Na6ZnAlSn (Cm), 1 + 1 superlattice by DFT (r2SCAN) (remark: doubtful: it includes the strain energy of another functional's geometry) -> formation energy -0.1 eV/atom
ordered Mo3Si0.5Ge0.5 (F4132), 2/2 superlattice by DFT (LDA) -> formation energy -0.3 eV/atom
ordered Hf0.5Ti0.5Si0.5Ge0.5 (Pm) by DFT-PBEsol (remark: doubtful: it includes the strain energy of another functional's geometry) -> formation energy -0.8 eV/atom
Hf2SnZrO8 (Cmmm), 1/1 superlattice by DFT-PBEsol (remark: doubtful: it includes the strain energy of another functional's geometry) -> formation energy -3.0 eV/atom
LiSbS2 (P4/mmm) by MACE-MPA-0 (machine-learned potential) -> formation energy -0.6 eV/atom
BiAgLi2 (F-43m) by PET-OMat-S (machine-learned potential) -> formation energy -0.3 eV/atom
WTaTi (Imma) by DFT-PBEsol -> formation energy 0.0 eV/atom
Ga3Al3P4As2 (Cm), 2/2 superlattice by DFT-PBEsol -> formation energy -0.4 eV/atom
WNbS2Se2 (Pm), 2/2 superlattice by PBE+D3(BJ) -> formation energy -0.9 eV/atom
VS2, ultrathin sheet by PET-OMat-S (machine-learned potential) (remark: doubtful: it includes the strain energy of another functional's geometry) -> formation energy -0.9 eV/atom
ZnAuY (I4mm) by PET-OMAD-S (machine-learned potential) -> formation energy -0.6 eV/atom
Al4NiRhCu2 (Pmm2) by SCAN (remark: doubtful: it includes the strain energy of another functional's geometry) -> formation energy -0.7 eV/atom
ordered GaP0.25As0.25Sb0.5 (Cm) by DFT (r2SCAN) -> formation energy -0.3 eV/atom
Cd3ZnS2TeSe (Pm), 2 + 2 superlattice by WC -> formation energy -0.5 eV/atom
HgGeN2 (P3m1) by DFT-PBE (remark: doubtful: it includes the strain energy of another functional's geometry) -> formation energy 0.7 eV/atom
RuMo2TiN2 (Imm2) by revPBE (remark: doubtful: it includes the strain energy of another functional's geometry) -> formation energy -0.4 eV/atom